{"formula": "wurtzite ZnO", "sg": "P63mc", "case": "Ru on Zn's site, charge +3, spin 1/2, about Cs symmetry, nucleus: Zn with 3 O at 1.89 to 1.96 Å, 3.12 Å from the atom with the most spin", "xc": "DD-PBE0 on HSE06 geometries", "remark": "the isotropic part lacks core polarization", "isotropic hyperfine coupling constant of ⁶⁷Zn [MHz]": 6.35, "axial component (A∥ − A_iso)/2 of the ⁶⁷Zn hyperfine tensor [MHz]": 0.64}
{"formula": "InGaZnO4", "sg": "P2/m", "case": "Sn on Ga's site next to interstitial F, Ga and Zn ordered in rows, charge +1, spin 1/2, about Cs symmetry, nucleus: Zn with 4 O at 1.96 to 1.99 Å, 3.53 Å from the atom with the most spin, mean of 2 alike", "xc": "DD-PBE0 on HSE06 geometries", "remark": "the isotropic part lacks core polarization", "isotropic hyperfine coupling constant of ⁶⁷Zn [MHz]": -8.82, "axial component (A∥ − A_iso)/2 of the ⁶⁷Zn hyperfine tensor [MHz]": -0.86}